Computed values

## clean Mo(110) surface, reaction Al(iBu)3 → C12H26Al* + H* (by C-H scission; Al(iBu)3 = triisobutylaluminium) at a full inhibitor layer of butanethiol (bound by BuSH → C4H9S* + ½ H2; 5.9 per nm²), less one molecule per cell,, 1.54 nm² cell, gas at 10 Pa
transition-state theory on rev-vdW-DF2//r2SCAN+rVV10 results
remark: not checked against measurements; an unconfirmed saddle; assumes that the H is carried off; with estimated vibrations
log10 of the net rate per site in s⁻¹ at 150 °C, for this reaction in the absence of competing ones: -12.9
log10 of the net rate per site in s⁻¹ at 250 °C, for this reaction in the absence of competing ones: -11.1
log10 of the net rate per site in s⁻¹ at 350 °C, for this reaction in the absence of competing ones: -9.9

## clean Cu(111) surface, reaction SiMe2Cl2 → SiC2H6Cl* + Cl* (SiMe2Cl2 = dichlorodimethylsilane), 0.88 nm² cell, gas at 10 Pa
transition-state theory on rev-vdW-DF2//r2SCAN+rVV10 results
remark: this method missed its lab check on sticking probabilities; the product can fall back, so it assumes a further step that takes 1 s
log10 of the net rate per site in s⁻¹ at 150 °C, for this reaction in the absence of competing ones: -6.3
log10 of the net rate per site in s⁻¹ at 250 °C, for this reaction in the absence of competing ones: -5.9
log10 of the net rate per site in s⁻¹ at 350 °C, for this reaction in the absence of competing ones: -6.8
log10 of the net rate per site in s⁻¹ at 450 °C, for this reaction in the absence of competing ones: -7.5

## amorphous Al2O3 with 7.2 OH per nm², reaction O-H* + MoF6 → O-MoF5* + HF at a full inhibitor layer of butylphosphonic acid (bound by BuPO3H2 + OH* → PC4H10O3* + H2O; 5.4 per nm²), 1.11 nm² cell, gas at 10 Pa
transition-state theory on optB88-vdW//r2SCAN+rVV10 results
remark: not checked against measurements; from a constrained structure, not a true saddle; one patch of a glass that a learned potential made; the final products' energy is unknown; the reference layer relaxed to a lower form; the slab has a lower form; with estimated vibrations
log10 of the net rate per site in s⁻¹ at 250 °C, for this reaction in the absence of competing ones: -48.3
log10 of the net rate per site in s⁻¹ at 400 °C, for this reaction in the absence of competing ones: -37.7
log10 of the net rate per site in s⁻¹ at 550 °C, for this reaction in the absence of competing ones: -31.0

## H-capped silicon (100)-(2×1) surface, one H on each atom of the dimers, reaction Si-H* + MoO2Cl2 → Si-(MoO2Cl2·H)*, 1.18 nm² cell, gas at 10 Pa
transition-state theory on HSE06-D3(BJ)//r2SCAN+rVV10 results
remark: r2SCAN+rVV10 missed its lab check on sticking probabilities; a lower, reacted state exists; the product can fall back, so it assumes a further step that takes 1 s; with estimated vibrations
log10 of the net rate per site in s⁻¹ at 150 °C, for this reaction in the absence of competing ones: -4.5
log10 of the net rate per site in s⁻¹ at 250 °C, for this reaction in the absence of competing ones: -6.2
log10 of the net rate per site in s⁻¹ at 350 °C, for this reaction in the absence of competing ones: -7.4
log10 of the net rate per site in s⁻¹ at 450 °C, for this reaction in the absence of competing ones: -8.2

## clean W(110) surface, reaction Hf(NMe2)4 → C8H23HfN4* + H* (by C-H scission; Hf(NMe2)4 = tetrakis(dimethylamido)hafnium) at a full inhibitor layer of phenylphosphonic acid (bound by PhPO3H2 → PC6H6O3* + ½ H2; 2.0 per nm²), less one molecule per cell,, 1.48 nm² cell, gas at 10 Pa
transition-state theory on optB88-vdW//r2SCAN+rVV10 results
remark: not checked against measurements; assumes that the H is carried off; with estimated vibrations
log10 of the net rate per site in s⁻¹ at 150 °C, for this reaction in the absence of competing ones: 4.1
log10 of the net rate per site in s⁻¹ at 250 °C, for this reaction in the absence of competing ones: 4.1
log10 of the net rate per site in s⁻¹ at 350 °C, for this reaction in the absence of competing ones: 4.0

## β-Si3N4(0001) with 6.0 OH and 6.0 NH per nm², carrying the product of O-H* + Mo(MeCp)(CO)2(NO) → O-Mo(CO)2(NO)* + MeCpH, reaction Mo(CO)2(NO)* + H2 → Mo(CO)(NO)(H2)* + CO, 1.50 nm² cell, gas at 10 Pa
transition-state theory on optB88-vdW//r2SCAN+rVV10 results
remark: not checked against measurements; a higher saddle may lie on the way; the precursor's own reaction is doubtful; the saddle may be that of another motion; the slab has a lower form
log10 of the net rate per site in s⁻¹ at 150 °C, for this reaction in the absence of competing ones: -10.5
log10 of the net rate per site in s⁻¹ at 250 °C, for this reaction in the absence of competing ones: -7.7
log10 of the net rate per site in s⁻¹ at 350 °C, for this reaction in the absence of competing ones: -5.8
log10 of the net rate per site in s⁻¹ at 450 °C, for this reaction in the absence of competing ones: -4.5

## clean Co(0001) surface, reaction Ru(chd)(CO)3 → Ru(chd)(CO)2* + CO* (Ru(chd)(CO)3 = tricarbonyl(1,3-cyclohexadiene)ruthenium), 0.84 nm² cell, gas at 10 Pa
transition-state theory on r2SCAN+rVV10 results
remark: this method missed its lab check on sticking probabilities; a lower path may exist; a structure isn't fully relaxed
log10 of the net rate per site in s⁻¹ at 150 °C, for this reaction in the absence of competing ones: 4.2
log10 of the net rate per site in s⁻¹ at 250 °C, for this reaction in the absence of competing ones: 4.1
log10 of the net rate per site in s⁻¹ at 350 °C, for this reaction in the absence of competing ones: 4.1
log10 of the net rate per site in s⁻¹ at 450 °C, for this reaction in the absence of competing ones: 4.0

## bare TiN(100) slab, reaction ZrCp(NMe2)3 → Zr(C5H5)(NMe2)2* + NMe2* (ZrCp(NMe2)3 = (cyclopentadienyl)tris(dimethylamido)zirconium) at a full inhibitor layer of butanethiol (bound by BuSH → C4H9S* + ½ H2; 5.6 per nm²), less one molecule per cell,, 1.78 nm² cell, gas at 10 Pa
transition-state theory on r2SCAN+rVV10 results
remark: not checked against measurements; from a constrained structure, not a true saddle; its electronic state is in doubt; the final products' energy is unknown; the inhibitors move aside, over an unknown barrier; the reference layer relaxed to a lower form; with estimated vibrations
log10 of the net rate per site in s⁻¹ at 150 °C, for this reaction in the absence of competing ones: -64.8
log10 of the net rate per site in s⁻¹ at 250 °C, for this reaction in the absence of competing ones: -53.8
log10 of the net rate per site in s⁻¹ at 350 °C, for this reaction in the absence of competing ones: -46.3

## bare WC(0001), W-terminated, reaction MoCl5 → MoCl4* + Cl* at a full inhibitor layer of (dimethylamino)trimethylsilane (bound by SiMe3(NMe2) → SiC4H12N* + CH3*; 1.1 per nm²), 0.88 nm² cell, gas at 10 Pa
transition-state theory on rev-vdW-DF2//r2SCAN+rVV10 results
remark: not checked against measurements; an upper limit; other bonds change too; with estimated vibrations
log10 of the net rate per site in s⁻¹ at 250 °C, for this reaction in the absence of competing ones: 4.1
log10 of the net rate per site in s⁻¹ at 400 °C, for this reaction in the absence of competing ones: 4.1
log10 of the net rate per site in s⁻¹ at 550 °C, for this reaction in the absence of competing ones: 4.0

## bare Ru(0001), reaction [C6H5N]H* + Ru(acac)3 → [C6H5N]Ru(acac)2* + Hacac (Ru(acac)3 = tris(acetylacetonato)ruthenium) at a full inhibitor layer of aniline (bound by aniline → C6H6N* + ½ H2; 1.9 per nm²), 1.57 nm² cell, gas at 10 Pa
transition-state theory on r2SCAN+rVV10 results
remark: not checked against measurements; the top may be a constrained point on the way into the layer; with estimated vibrations
log10 of the net rate per site in s⁻¹ at 150 °C, for this reaction in the absence of competing ones: -0.8
log10 of the net rate per site in s⁻¹ at 250 °C, for this reaction in the absence of competing ones: -2.0
log10 of the net rate per site in s⁻¹ at 350 °C, for this reaction in the absence of competing ones: -2.8

## Cu2O(100) with 5.6 bridging OH per nm² (a model of copper's native oxide), carrying the product of Mo(cht)(CO)3 → Mo(cht)(CO)2* + CO, reaction Mo(cht)(CO)2* + H2 → MoH(CO)2(cht·H)*, 1.43 nm² cell, gas at 10 Pa
transition-state theory on optB88-vdW//r2SCAN+rVV10 results
remark: not checked against measurements; the product can fall back, so it assumes a further step that takes 1 s; the reference surface relaxed to a lower form; with estimated vibrations
log10 of the net rate per site in s⁻¹ at 150 °C, for this reaction in the absence of competing ones: -18.0
log10 of the net rate per site in s⁻¹ at 250 °C, for this reaction in the absence of competing ones: -16.5
log10 of the net rate per site in s⁻¹ at 350 °C, for this reaction in the absence of competing ones: -15.5
log10 of the net rate per site in s⁻¹ at 450 °C, for this reaction in the absence of competing ones: -14.7

## a-HfO2 with a surface OH coverage of 6.7 per nm², reaction C8H11O2Si* + H2O → C8H12O3Si + H* at a full inhibitor layer of trimethoxy(phenyl)silane (bound by SiPh(OMe)3 + H* → SiC8H11O2* + CH4O; 2.5 per nm²), 1.19 nm² cell, gas at 10 Pa
transition-state theory on HSE06-D3(BJ)//r2SCAN+rVV10 results
remark: r2SCAN+rVV10 missed its lab check on layers' densities and losses; a higher saddle may lie on the way; one patch of a glass that a learned potential made; the loss may only thin the layer; with estimated vibrations
log10 of the net rate per site in s⁻¹ at 150 °C, for this reaction in the absence of competing ones: -8.5
log10 of the net rate per site in s⁻¹ at 250 °C, for this reaction in the absence of competing ones: -6.3
log10 of the net rate per site in s⁻¹ at 350 °C, for this reaction in the absence of competing ones: -4.7
log10 of the net rate per site in s⁻¹ at 450 °C, for this reaction in the absence of competing ones: -3.6